At the r2SCAN level, tin-site palladium (PdSn) in rutile SnO<sub>2</sub> (charge state 0) (remark: such values missed their lab check, which had only other elements) shows an initial-state Sn 3d binding-energy shift from the perfect crystal (mean over 2 atoms 3.2 Å from the defect's centre) of -0.04 eV and an initial-state Sn 3d binding-energy shift from the perfect crystal (mean over 3 atoms 3.7 Å from the defect's centre) of 0.00 eV.